First-principles data

Within AM05, cubic ruthenium cobalt gallium germanide RuCoGaGe (No. 216) (remark: doubtful: it includes the strain energy of another functional's geometry) is found to have a formation energy of -0.24 eV/atom.